Calculated properties

Mg7NiO8 (#123) by r²SCAN+U => vibrational contribution to the free energy at 50 K 73 meV per atom, vibrational contribution to the free energy at 100 K 72 meV per atom, vibrational contribution to the free energy at 200 K 68 meV per atom, vibrational contribution to the free energy at 298 K 57 meV per atom, vibrational contribution to the free energy at 600 K -12 meV per atom, vibrational contribution to the free energy at 1000 K -159 meV per atom
AlSiS3 (#162) by r²SCAN+rVV10 => vibrational contribution to the free energy at 50 K 54 meV per atom, vibrational contribution to the free energy at 100 K 53 meV per atom, vibrational contribution to the free energy at 200 K 43 meV per atom, vibrational contribution to the free energy at 298 K 24 meV per atom, vibrational contribution to the free energy at 600 K -71 meV per atom, vibrational contribution to the free energy at 1000 K -254 meV per atom
V2Te2O7F2 (P-1) by r²SCAN+U+rVV10 => vibrational contribution to the free energy at 50 K 68 meV per atom, vibrational contribution to the free energy at 100 K 66 meV per atom, vibrational contribution to the free energy at 200 K 56 meV per atom, vibrational contribution to the free energy at 298 K 38 meV per atom, vibrational contribution to the free energy at 600 K -51 meV per atom, vibrational contribution to the free energy at 1000 K -225 meV per atom
Lu3Ga5O12 garnet by r²SCAN => vibrational contribution to the free energy at 50 K 67 meV per atom, vibrational contribution to the free energy at 100 K 66 meV per atom, vibrational contribution to the free energy at 200 K 57 meV per atom, vibrational contribution to the free energy at 298 K 41 meV per atom, vibrational contribution to the free energy at 600 K -45 meV per atom, vibrational contribution to the free energy at 1000 K -213 meV per atom
Ti5Al2C3 MAX phase by r²SCAN => vibrational contribution to the free energy at 50 K 69 meV per atom, vibrational contribution to the free energy at 100 K 69 meV per atom, vibrational contribution to the free energy at 200 K 62 meV per atom, vibrational contribution to the free energy at 298 K 48 meV per atom, vibrational contribution to the free energy at 600 K -29 meV per atom, vibrational contribution to the free energy at 1000 K -188 meV per atom
SrAgAs (P63/mmc) by r²SCAN => vibrational contribution to the free energy at 50 K 20 meV per atom, vibrational contribution to the free energy at 100 K 13 meV per atom, vibrational contribution to the free energy at 200 K -14 meV per atom, vibrational contribution to the free energy at 298 K -53 meV per atom, vibrational contribution to the free energy at 600 K -217 meV per atom, vibrational contribution to the free energy at 1000 K -495 meV per atom
Sc2MoO6 (#136) by r²SCAN => vibrational contribution to the free energy at 50 K 69 meV per atom, vibrational contribution to the free energy at 100 K 68 meV per atom, vibrational contribution to the free energy at 200 K 60 meV per atom, vibrational contribution to the free energy at 298 K 46 meV per atom, vibrational contribution to the free energy at 600 K -35 meV per atom, vibrational contribution to the free energy at 1000 K -197 meV per atom
spinel Y2CdS4 (Fd-3m) by r²SCAN+rVV10 => vibrational contribution to the free energy at 50 K 35 meV per atom, vibrational contribution to the free energy at 100 K 31 meV per atom, vibrational contribution to the free energy at 200 K 14 meV per atom, vibrational contribution to the free energy at 298 K -14 meV per atom, vibrational contribution to the free energy at 600 K -142 meV per atom, vibrational contribution to the free energy at 1000 K -371 meV per atom
SrMn2P2 (#139) by r²SCAN => vibrational contribution to the free energy at 50 K 35 meV per atom, vibrational contribution to the free energy at 100 K 32 meV per atom, vibrational contribution to the free energy at 200 K 15 meV per atom, vibrational contribution to the free energy at 298 K -12 meV per atom, vibrational contribution to the free energy at 600 K -139 meV per atom, vibrational contribution to the free energy at 1000 K -365 meV per atom
Ca3InN3 (Cmcm) by r²SCAN => vibrational contribution to the free energy at 50 K 52 meV per atom, vibrational contribution to the free energy at 100 K 50 meV per atom, vibrational contribution to the free energy at 200 K 39 meV per atom, vibrational contribution to the free energy at 298 K 19 meV per atom, vibrational contribution to the free energy at 600 K -82 meV per atom, vibrational contribution to the free energy at 1000 K -272 meV per atom
Ga2AlVO6 (C2/c) by r²SCAN+U => vibrational contribution to the free energy at 50 K 79 meV per atom, vibrational contribution to the free energy at 100 K 78 meV per atom, vibrational contribution to the free energy at 200 K 72 meV per atom, vibrational contribution to the free energy at 298 K 60 meV per atom, vibrational contribution to the free energy at 600 K -10 meV per atom, vibrational contribution to the free energy at 1000 K -158 meV per atom
BaSb2O6 (#162) by r²SCAN => vibrational contribution to the free energy at 50 K 68 meV per atom, vibrational contribution to the free energy at 100 K 66 meV per atom, vibrational contribution to the free energy at 200 K 56 meV per atom, vibrational contribution to the free energy at 298 K 38 meV per atom, vibrational contribution to the free energy at 600 K -51 meV per atom, vibrational contribution to the free energy at 1000 K -224 meV per atom
MnInAlS4 (I-4) by r²SCAN => vibrational contribution to the free energy at 50 K 42 meV per atom, vibrational contribution to the free energy at 100 K 39 meV per atom, vibrational contribution to the free energy at 200 K 23 meV per atom, vibrational contribution to the free energy at 298 K -2 meV per atom, vibrational contribution to the free energy at 600 K -119 meV per atom, vibrational contribution to the free energy at 1000 K -334 meV per atom
Ca2BiZnO5 (Cmc21) by r²SCAN => vibrational contribution to the free energy at 50 K 50 meV per atom, vibrational contribution to the free energy at 100 K 48 meV per atom, vibrational contribution to the free energy at 200 K 37 meV per atom, vibrational contribution to the free energy at 298 K 16 meV per atom, vibrational contribution to the free energy at 600 K -86 meV per atom, vibrational contribution to the free energy at 1000 K -280 meV per atom
corundum-type Mg4Nb2O9 by r²SCAN => vibrational contribution to the free energy at 50 K 73 meV per atom, vibrational contribution to the free energy at 100 K 72 meV per atom, vibrational contribution to the free energy at 200 K 66 meV per atom, vibrational contribution to the free energy at 298 K 53 meV per atom, vibrational contribution to the free energy at 600 K -22 meV per atom, vibrational contribution to the free energy at 1000 K -175 meV per atom
Fe3Co (#123) by r²SCAN => vibrational contribution to the free energy at 50 K 43 meV per atom, vibrational contribution to the free energy at 100 K 42 meV per atom, vibrational contribution to the free energy at 200 K 31 meV per atom, vibrational contribution to the free energy at 298 K 11 meV per atom, vibrational contribution to the free energy at 600 K -94 meV per atom, vibrational contribution to the free energy at 1000 K -290 meV per atom